{"formula": "Cs2BaCaZnSe4", "sg": "Cm", "xc": "PBEsol", "remark": "without LO-TO splitting", "ω_max(Γ) [1/cm]": 260}